First-principles data

Cu2GeTeSe2 in Cmc2_1 was studied in PBEsol+D3(BJ), where its calculated electronic band gap equals 0.00 eV.
platinum boride (Pt2B) in P4/mmm was studied in HSE12s, where its calculated electronic band gap equals 0.00 eV.